DFT results

## SiF adsorbed on the Si-terminated HfSi(210) surface (b < c < a)
rev-vdW-DF2 results
remark: some starts fell apart, so it may be short-lived
d$_{min}$(F–Hf), adsorbate F to surface Hf: 2.15 Å
d$_{min}$(Si_ads-Si_surf): 2.41 Å
d$_{min}$(Si–Hf), adsorbate Si to surface Hf: 2.74 Å
F–Si bond distance in the adsorbate: 1.85 Å